At the rev-vdW-DF2 level, an ordered monolayer of the alkyne C8H6 (R-C≡CH → RCC* + ½ H2, R = phenyl) on pristine (111) facet of Al (surface density 4.15 molecules per nm², 2 in each cell) (remark: this kind of calculation missed its lab check; such tilts were far too large) shows a mean chain tilt from the substrate normal of 29 degrees.